{"formula": "tetragonal Cl₅Cs₂FGe", "sg": "I4mm", "xc": "r2SCAN+rVV10", "number of electrons in occupied 5p states per Cs atom": 6.0, "centroid of the occupied Cs 5p PDOS (E_VBM = 0) [eV]": -5.79, "number of electrons in occupied 4s states per Ge atom": 1.0, "centroid of the occupied Ge 4s PDOS (E_VBM = 0) [eV]": -8.73, "number of electrons in occupied 4p states per Ge atom": 1.1, "centroid of the occupied Ge 4p PDOS (E_VBM = 0) [eV]": -3.87}